DFT results

r²SCAN predicts that MgZr3N (Pmmm) has a mean net atomic charge of Mg from Bader analysis of 1.14 e, a mean net atomic charge of Zr from Bader analysis of 0.39 e and a mean net atomic charge of N from Bader analysis of -2.29 e.
r²SCAN predicts that LaNi3Ga2 (P6/mmm) has a mean net atomic charge of La from Bader analysis of 1.45 e, a mean net atomic charge of Ni from Bader analysis of -0.48 e and a mean net atomic charge of Ga from Bader analysis of 0.00 e.